Calculated properties

hexagonal HgO in P3121 by r2SCAN+rVV10 => net magnetic moment 0.00 μB/atom
Rb2SbBrCl4 in P1 by r2SCAN+rVV10 => energy above competing phases 23 meV/atom
BaSrAuCl2F3 in Cmme, #67 by HSE06 => theoretical least direct gap 3.37 eV
CsRb2HfF7 (cesium rubidium hafnium fluoride) in P4/mbm, #127 by r2SCAN => density 4.77 g/cm³, energy above competing phases 14 meV/atom, cohesive energy 4.88 eV/atom
LaSeS in P21/c by r2SCAN => electronic permittivity by r2SCAN 11.01
AgFePdF6 (silver iron palladium fluoride) in Pmma, #51 by r2SCAN linear response, mean field => mean-field Néel temperature by linear response 893 K
RbHgCl3 (rubidium mercury chloride) in Pm-3m, #221 by HSE06 => theoretical least direct gap 2.19 eV
La2PtAu intermetallic in Amm2, #38 by r2SCAN => formation energy -1.08 eV/atom
Mg3NiAs2 in R3m, no spin by r2SCAN => volume 18.6 Å³/atom
SrCrF4 (strontium chromium fluoride) in I4/mcm, #140 by HSE06 => theoretical least direct gap 4.96 eV
Heusler ScPd2Al by PBE => volume 16.3 Å³/atom
NiBO3 in R-3 by r2SCAN+U => volume 8.3 Å³/atom
Pd2V3TeS6 in P-62m, #189 by r2SCAN => volume 16.7 Å³/atom
Ca2NiMnO6 in R3 by r2SCAN+U => density 4.24 g/cm³, energy above competing phases 86 meV/atom
Ca3CTe in Pm-3m, #221 by r2SCAN+rVV10 => volume 24.8 Å³/atom
CaCl2 in Pnma by PBE => formation energy -2.44 eV/atom; vs measured: CaCl2 (CaCl2 type, Pnnm): formation enthalpy = -796 kJ/mol
YRh2Sn in Fm-3m by r2SCAN => shear modulus 48.5 GPa, Young's modulus 131 GPa
BaSr2Mg3Ge3 in P21/m by PBE => density 4.07 g/cm³, energy above competing phases 9 meV/atom, cohesive energy 2.85 eV/atom, states at Fermi level 0.025 per eV per atom
RbNaBa2Cl6 (rubidium sodium barium chloride) in Fm-3m, #225 by PBEsol => volume 30.6 Å³/atom
BeB2O4 in Cc, #9 by r2SCAN => bulk modulus 245 GPa
IrInSn intermetallic in Fddd, #70 by r2SCAN => bulk modulus 133 GPa
LaNi2Zn intermetallic in Pnma, #62 by PBE => density 7.53 g/cm³, energy above competing phases 48 meV/atom, cohesive energy 4.03 eV/atom, states at Fermi level 0.58 per eV per atom
FrPb2FeO6 in Pm by r2SCAN+U => density 6.46 g/cm³, energy above competing phases 51 meV/atom
Li2Be11H24 (lithium beryllium hydride) in P-4, #81 by a learned potential, on a structure that the potential relaxed and DFT didn't => volume by a learned potential, on a structure that it relaxed and DFT didn't 8.02 Å³ per atom, formation energy by a learned potential, on a structure that it relaxed and DFT didn't -0.141 eV per atom, energy above rivals by a learned potential, on a structure that it relaxed and DFT didn't 17 meV per atom
ErIr4B4 (erbium iridium boride) in P4_2/nmc, #137 by PBE => bulk modulus 262 GPa
ordered FeAs0.5P0.5 in P2_1/m, #11 by r2SCAN => net magnetic moment 0.00 μB/atom
(NH4)2(I2)I2 in C2/m by r2SCAN+rVV10 => formation energy -0.40 eV/atom
PtAg3 intermetallic in R-3m, #166 by r2SCAN => density 13.03 g/cm³, energy above competing phases 6 meV/atom, cohesive energy 3.61 eV/atom, states at Fermi level 0.33 per eV per atom
KScBr4 (potassium scandium bromide) in C2/c, #15 by r2SCAN => formation energy -1.95 eV/atom
LuNiO3 in P21/c by HSE06 => theoretical band gap 1.82 eV
CaScAu2Si2 (calcium scandium gold silicide) in P-6m2, #187 by r2SCAN => volume 19.2 Å³/atom
AlPO4 in P6_3, #173 by r2SCAN => formation energy -2.84 eV/atom; vs measured: AlPO4 (phase not stated): formation enthalpy = -1733.8 kJ/mol (single crystal, 298 K)